First-principles data

formula, symmetry, system, theory, result
CdBi₂S₄, "R3̄m, rhombohedral", uniaxial strain ∥ [11̄00]: +0.75%, r²SCAN+D3(BJ), m_h* (harmonic average over directions) 1.426 m₀; strain energy 0.300 meV/atom; σ_uniaxial (tensile > 0) 0.579 GPa
TaCo2Ni, I-4m2, +1.5% shear strain between [100] and [001], WC, D(E) averaged from about 0.2 eV below to about 0.2 eV above E_F 0.869 states/eV per atom; Fermi-surface average of v_F 2.245 10⁵ m/s; spin polarisation in the vicinity of the Fermi level -50.88 %; maximum local spin moment 0.926 μ_B
Fe₂PtPdNi₄, "P4/mmm, tetragonal", -, PBEsol+DMFT, largest long-lived d-shell local moment in the paramagnetic state 2.735 μ_B; maximum short-time (τ = 0) d-shell moment 2.894 μ_B
Nb2MoWSe8, Pm, -, r²SCAN+D3(BJ), unit-cell parameter a 5.863 angstrom; b lattice parameter 3.383 angstrom; cell parameter along the c axis 12.94 angstrom; mass per unit volume 7.184 g/cm³; mean NN distance 2.557 angstrom; lattice angle β of the conventional cell 98.66 degrees